When PbSnMgTe3 (space group Imm2) is calculated with r2SCANh, the calculated lowest direct bandgap is 1.371 eV.

We ran HSE06 hybrid DFT on ordered CdS0.5Te0.25Se0.25 (space group I-4m2) and found that its calculated energy band gap is 0.00 eV.